[RPBE] Si dangling bond (two Si and one O back bonds) near the interface of Al-doped HfO2/SiO2/Si(001), 0.4 Å into the Si from interface 4, the lower (001) face of Si against SiO2, total charge 0, reaction: Si• + H2 → Si-H + H (remark: one path at one site in one model; an end point may not be fully relaxed; the same calculation in HSE06 missed its lab check): reaction energy for infinitely separated reactants and products = 1.09 eV
[r2SCAN meta-GGA] As_2O≡Ga• centre near the interface of Al2O3 on cation-terminated In0.5Ga0.5As(001), 0.5 Å into the In0.5Ga0.5As from interface 1, the upper cation-terminated (001) face of In0.5Ga0.5As against Al2O3, total charge 0, reaction: Ga• + HCl → Ga-Cl + H (remark: one path at one site in one model; an end point may not be fully relaxed; not checked against measurements): reaction energy for infinitely separated reactants and products = 0.51 eV